Computed values

Zn₃Co₂MnO₆ (Pm, #6) by r2SCAN+U -> crystal density 5.33 g/cm^3, signed distance to the hull of all other phases (positive above) 20 meV/atom
ε-InSe (P-6m2, #187) by r2SCAN+rVV10 -> total magnetic moment per atom 0.00 Bohr magnetons per atom
(100) BaLa₃Y₂ScHfO₁₂ surface (P1, #1) by DFT (r2SCAN) -> γ_surf 1.21 J m⁻²
Y6Fe3Ni (Amm2), double counting: fixed, bands: r2scan, kelvin: 600 by r2SCAN+DMFT at 600 K with a fixed double counting -> magnetic-ion share of the DMFT DOS at the gap edge where that share is smaller (0 if gapless or if a wide band sets the gap) 0.00 %
Ni2Sc2Te5 (P-1) by r2SCAN+rVV10 (remark: the magnetic order is undecided) -> site magnetic moment (max.) 0.29 Bohr magnetons, saturation magnetisation μ_0M_s 0.00 T, abs((N_↑ − N_↓)/(N_↑ + N_↓)) at E_F 0.00 %, energy of the lowest non-ferromagnetic order relative to the ferromagnetic state -3 meV per magnetic atom
Mo₄O₅ (I4₁/amd, #141) by DFT (r2SCAN) -> formation energy from the elements -1.71 eV per atom
(130) CaSiO₃ surface (Imma, #74), differently terminated by DFT (r2SCAN) -> γ_surf 1.03 J m⁻²
Cu2TiO5 (Cmcm) by r2SCAN+U -> site magnetic moment (max.) 0.93 Bohr magnetons, saturation magnetisation μ_0M_s 0.00 T, energy of the lowest non-ferromagnetic order relative to the ferromagnetic state -80 meV per magnetic atom
WCu₃As₄ (P-6m2, #187) by r2SCAN+rVV10 -> formation energy from the elements 0.07 eV per atom
SbSiSe4 (P-1) by r2SCAN+rVV10 -> crystal density 4.43 g/cm^3
LaNiO₂ (C2/m, #12) by r2SCAN+U -> crystal density 5.26 g/cm^3
VSe2 (Pnnm) by r2SCAN+D4 -> shear modulus of elasticity 46 GPa, Young's modulus E 116 GPa
GdSc₃O₆ (Ia-3, #206) by DFT (r2SCAN) -> calculated min. direct gap 4.00 eV
HgReCl₆ (R-3, #148) by r2SCAN+rVV10 -> crystal density 5.33 g/cm^3, signed distance to the hull of all other phases (positive above) 33 meV/atom, cohesive energy of the solid 2.94 eV per atom
BiCr2O5 (P212121) by DFT (r2SCAN) -> formation energy from the elements -1.95 eV per atom
VBe₁₂ (I4/mmm, #139) by DFT (r2SCAN) -> formation energy from the elements -0.11 eV per atom